When the etch step *CoCl + *Cl → CoCl2(g) (the Co is an adatom, and takes Cl from the terrace) on Co(0001) with its terrace covered by 7.1 Cl per nm² (lateral cell area of 0.84 nm²) is calculated with r2SCAN+rVV10 (remark: not checked against measurements; the open-shell product is less sure), the ΔE_rxn (to separated products) is 2.36 eV and the energy cost of releasing the gaseous product from its lowest adsorbed form found is 2.50 eV.
We ran rev-vdW-DF2 on RhF4* → RhF3* + F* on Rh(111) (remark: this method puts whole depositions too far uphill) and found that its reaction energy with each species adsorbed separately is 0.14 eV.
When the etch step (*O)2TiF2 + H2O(g) → (*O)TiF2(OH) + *OH (H2O breaking the Ti-O back bond; once the site has reacted with 1 HF; Ti in place of the reacting Si atom; the site also has a dative bond to *OH) on α-cristobalite SiO2(101) at a single-silanol coverage of 4.9 groups/nm² (periodic slab with a lateral area of 1.63 nm²) is calculated with rev-vdW-DF2//r2SCAN+rVV10 (remark: not checked against measurements; other bonds change too), the product energy relative to the separated reactants at the best site found is -0.02 eV.
When the reaction BHOC(CF3)(CHC(CF3)(O))* → hfac* + BH* on Ir(211) (hfac: hexafluoroacetylacetonate) is calculated with RPBE//rev-vdW-DF2 (remark: not checked against measurements), the reaction energy with each species adsorbed separately is -0.62 eV.
We ran optB88-vdW//rev-vdW-DF2 on the dissociation of adsorbed CH3OH into adsorbed CH2OH and H on Ni/Si-terminated NiSi(010) (b < a < c setting) (remark: not checked against measurements) and found that its reaction energy with each species adsorbed separately is -0.42 eV.
When the reaction [C4H9S]* + HfCl4 → Cl* + [C4H9S]HfCl3 at a full inhibitor layer of butanethiol (bound by BuSH + OH* → C4H9S* + H2O; 3.0 per nm²) on monoclinic ZrO2(-111), hydroxylated (4.5 bridging OH per nm²) (lateral cell area: 1.33 nm²) is calculated with rev-vdW-DF2//r2SCAN+rVV10 (remark: not checked against measurements), the reaction energy from the separated reactants to the separated products is 0.79 eV.
We ran optB88-vdW//r2SCAN+rVV10 on the reaction triazole → C2H2N3* + H* (by C-H scission; triazole = 1,2,4-triazole) on bare Ru(0001) (1.01 nm² cell) (remark: not checked against measurements) and found that its reaction energy to the adsorbed products relative to the separated reactants (annealed surface) is -1.95 eV.
When the reaction CN* → C* + N* on Si-terminated NbSi2(10-12) is calculated with rev-vdW-DF2 (remark: not checked against measurements; the surface itself rearranges), the reaction energy with each species adsorbed separately is -0.46 eV.
We ran optB88-vdW//rev-vdW-DF2 on the splitting of adsorbed Al(N(CH3)2)Cl2 into surface-bound Al(N(CH3)2)Cl and one chlorine adatom on the Al/Ir-terminated (110) face of IrAl (remark: this method puts whole depositions too far uphill) and found that its reaction energy with each species adsorbed separately is 0.05 eV.
We ran RPBE//r2SCAN+rVV10 on the etch step (*Ge)2GeH2 + H(g) → (*Ge)GeH3 + *Ge• (H• breaking the Ge-Ge back bond; once the site has reacted with 1 H2) on Si0.5Ge0.5(100)-2×1 capped with one H per dimer atom (lateral cell area of 1.22 nm²) (remark: not checked against measurements; one random arrangement of the alloy) and found that its reaction energy ΔE_r from the isolated reactants to the product is -1.06 eV.
When the reaction SiMe3(NMe2) → SiC5H15N(H)* (in which the surface's O-H bond parts, with what it took from the surface in brackets; SiMe3(NMe2) = (dimethylamino)trimethylsilane) on amorphous Ta2O5 with 4.7 OH/nm² (lateral cell area: 1.27 nm²) is calculated with optB88-vdW//r2SCAN+rVV10 (remark: not checked against measurements; one patch of a glass that a learned potential made; the slab has a lower form), the energy of the adsorbed products relative to the separated reactants is -1.61 eV.
We ran optB88-vdW//r2SCAN+rVV10 on the reaction O-[C3H9Si]* + Hf(NMe2)4 → O-Hf(NMe2)3* + [C3H9Si]NMe2 (Hf(NMe2)4 = tetrakis(dimethylamido)hafnium) at a full inhibitor layer of (dimethylamino)trimethylsilane (bound by SiMe3(NMe2) + H* → SiC3H9* + C2H7N; 2.5 per nm²), less one molecule per cell, on amorphous HfO2 with 6.7 OH/nm² (lateral cell area: 1.19 nm²) (remark: not checked against measurements; one patch of a glass that a learned potential made; other bonds change too) and found that its energy of the adsorbed products relative to the separated reactants is -1.92 eV and its reaction energy from the separated reactants to the separated products is -0.66 eV.
When the reaction EtOH → OEt* + H* (by O-H scission; EtOH = ethanol) on Cu2O(100) with a bridging OH density of 5.6 nm⁻², as a model of the native oxide on Cu (lateral cell area: 1.43 nm²) is calculated with HSE06-D3(BJ)//r2SCAN+rVV10 (remark: not checked against measurements), the reaction energy to the adsorbed products relative to the separated reactants (annealed surface) is -0.75 eV.
We ran rev-vdW-DF2//r2SCAN+rVV10 on the etch step Cl2(g) → 2 Cl (each on 3 Ta) (Cl2 breaking its Cl-Cl bond) on Ta(110) at zero adsorbate coverage (lateral cell area of 1.23 nm²) (remark: not checked against measurements) and found that its reaction energy ΔE_r from the isolated reactants to the product is -6.60 eV.
We ran rev-vdW-DF2 on the ligand-loss step on Al/Rh-terminated RhAl(110) (Rh(CH3C(CH2)CH3)F5* → RhF5* + CH3C(CH2)CH3*) (remark: this method puts whole depositions too far uphill) and found that its reaction energy with each species adsorbed separately is -0.90 eV.
When the reaction Mo(PhEt)2* + O* → Mo(cyclo[C(CHCH3)CHCHCHCHCH])(PhEt)* + OH* on Mo(110) (PhEt: ethylbenzene) is calculated with rev-vdW-DF2 (remark: this method puts whole depositions too far uphill), the reaction energy with each species adsorbed separately is -2.42 eV.
We ran optB88-vdW//r2SCAN+rVV10 on the reaction HfCl4 → HfCl3* + Cl* at a full inhibitor layer of iodoethane (bound by EtI → C2H4* + I* + ½ H2; 2.7 per nm²), less one molecule per cell, on bare (110) face of tungsten (lateral cell area: 1.48 nm²) (remark: not checked against measurements; the inhibitors move aside, over an unknown barrier; the reference layer relaxed to a lower form) and found that its energy of the adsorbed products relative to the separated reactants is -1.87 eV.
When the decomposition of chemisorbed or physisorbed AlH(CH3)2Cl to surface-bound AlH(CH3)2 and Cl on Al/Co-terminated CoAl(110) is calculated with optB88-vdW//rev-vdW-DF2 (remark: this method puts whole depositions too far uphill), the reaction energy with each species adsorbed separately is -0.47 eV.
When the reaction O-H* + HfCp2Me2 → O-Hf(C5H5)2Me* + CH4 (HfCp2Me2 = bis(cyclopentadienyl)dimethylhafnium) on a-MoO3 surface (4.1 OH nm⁻²) representing the native oxide of molybdenum (lateral cell area: 1.46 nm²) is calculated with HSE06-D3(BJ)//r2SCAN+rVV10 (remark: not checked against measurements; one patch of a glass that a learned potential made), the reaction energy from the separated reactants to the separated products is -2.91 eV.
When the reaction N (adatom) + P (top layer) → N (top layer) + P (adatom) (an adatom's exchange into the top layer) on clean InP(110) (1.47 nm² cell) is calculated with RPBE//r2SCAN+rVV10 (remark: not checked against measurements), the energy of the products relative to the reactants is 0.37 eV.
When the reaction C2H3O2* → CH3* + CO2 at a full inhibitor layer of acetic acid (bound by AcOH → C2H3O2* + ½ H2; 6.7 per nm²) on bare (111) face of copper (lateral cell area: 1.48 nm²) is calculated with r2SCAN+rVV10 (remark: this method missed its lab check on layers' densities and losses), the reaction energy with products at infinite separation is 1.13 eV.
When the bond scission of adsorbed SiF2CH3 that gives CH3* and SiF2* on Si-terminated MoSi2(112) with the tetragonal crystal structure is calculated with RPBE//rev-vdW-DF2 (remark: not checked against measurements), the reaction energy with each species adsorbed separately is 0.13 eV.
When the etch step *GaCl2 + *N + HF(g) + HF(g) → *GaCl2-F + *N-H + HF(g) (HF splitting its H-F bond over GaCl2 and N, with a second HF as the proton's relay) on GaN(0001), with three Cl for every four top Ga atoms (1.05 nm² cell) is calculated with ωB97M-V//r2SCAN+rVV10 (remark: not checked against measurements; other bonds change too; the polar slab has an unscreened field; the product isn't quite the equation's), the reaction energy from the separated reactants to the separated products is 0.70 eV and the final-state energy before desorption, relative to the separated reactants is 0.64 eV.
When *MoO(NH2)Cl → *MoOCl + *NH2 on β-Mo2N(001) (Mo/N-terminated) is calculated with optB88-vdW//rev-vdW-DF2 (remark: this method puts whole depositions too far uphill), the reaction energy with each species adsorbed separately is 0.01 eV.
When δ-Ni2Si(100) (axes b < a < c), Ni-terminated: cyclo[CH(SiI)CHCHCHCH]* → cyclo[CH(Si)CHCHCHCH]* + I* is calculated with RPBE//rev-vdW-DF2 (remark: not checked against measurements), the reaction energy with each species adsorbed separately is -0.91 eV.
We ran optB88-vdW//r2SCAN+rVV10 on the reaction MoCl5 → MoCl4* + Cl* at a full inhibitor layer of pyridine (bound by pyridine → C5H4N* + H*; 3.8 per nm²), less one molecule per cell, on bare (001) face of TiSi2 in the C54 structure (Strukturbericht notation) (lateral cell area: 1.57 nm²) (remark: not checked against measurements; other bonds change too; the inhibitors move aside, over an unknown barrier; the slab has a lower form) and found that its energy of the adsorbed products relative to the separated reactants is -5.34 eV.
We ran optB88-vdW//rev-vdW-DF2 on the elementary step *NH3 + *O → *NH2 + *OH on the Si-terminated (011) surface of IrSi (b < a < c setting) (remark: not checked against measurements) and found that its reaction energy with each species adsorbed separately is -1.12 eV.
When the reaction MoCl5 → MoCl4* + Cl* on bare NiAl(110) surface (lateral cell area: 0.92 nm²) is calculated with optB88-vdW//r2SCAN+rVV10 (remark: not checked against measurements), the reaction energy to the adsorbed products relative to the separated reactants (annealed surface) is -3.27 eV.
When the reaction Ru(EtCp)* + H2 → RuH* + EtCpH on amorphous Si3N4 with 4.3 NH2 and 4.3 NH per nm², carrying the product of N-H* + Ru(EtCp)2 → N-Ru(EtCp)* + EtCpH (lateral cell area: 1.16 nm²) is calculated with r2SCAN+rVV10 (remark: not checked against measurements; a structure isn't fully relaxed; its edge-sharing tetrahedra may be unusually reactive; one patch of a glass that a learned potential made; the precursor's own reaction is doubtful; the slab has a lower form), the energy of the adsorbed products relative to the separated reactants is 0.56 eV and the byproduct desorption energy, E_des is 2.69 eV.
When the etch step (*Si)SiBr3 + Br(g) → *Si• + SiBr4(g) (Br• breaking the last Si-Si back bond) on Si(111):H with one H per top Si (lateral cell area of 1.15 nm²) is calculated with RPBE//r2SCAN+rVV10 (remark: not checked against measurements; its electronic state is in doubt; without the halogen atom's spin-orbit coupling), the final-state energy before desorption, relative to the separated reactants is -1.27 eV.
When the etch step *AlF + *N + HF(g) + H2O(g) → *AlF-F + *N-H + H2O(g) (HF splitting its H-F bond over AlF and N, with H2O as the proton's relay) on AlN(0001), with three F for every four top Al atoms (initial bonds (Å) of one N at the site: Al 1.91, Al 1.93, Al 1.94, Al 1.95, cell area (nm²): 1.00) is calculated with HSE06-D3(BJ)//r2SCAN+rVV10 (remark: not checked against measurements; other bonds change too; the polar slab has an unscreened field), the overall reaction energy at the best site identified (reactants and products both separated) is -0.88 eV.
We ran RPBE//rev-vdW-DF2 on cyclo[C(CH2)CHCHCHCH]* + * → cyclo[C(CH2)CCHCHCH]* + H* on Al3Sc(111) (Al/Sc-terminated) (remark: not checked against measurements) and found that its reaction energy with each species adsorbed separately is 0.25 eV.